Simulation summary

With r2SCAN on HSE06 geometries, we obtain for nitrogen-site arsenic neighboring gallium-site calcium in wurtzite GaN (P6_3mc) (charge 0, spin 1/2, about C3v symmetry, nucleus: Ga with 4 N at 1.96 to 1.97 Å, 3.12 Å from the atom with the most spin) (remark: the isotropic part lacks core polarization; in a test radical the isotropic part was over 25% off the all-electron value) an isotropic hyperfine parameter a(⁶⁹Ga) of -12.0 MHz and a dipolar hyperfine coupling T(⁶⁹Ga) (A∥ = A_iso + 2T) of 0.22 MHz.